{"compound": "ScCu4Ag", "space_group": "F-43m", "method": "r2SCAN meta-GGA", "shear modulus [GPa]": 49, "Young's modulus [GPa]": 130}
{"compound": "TaRe2C2", "space_group": "P6_3/mmc", "method": "r2SCAN meta-GGA", "shear modulus [GPa]": 220, "Young's modulus [GPa]": 552}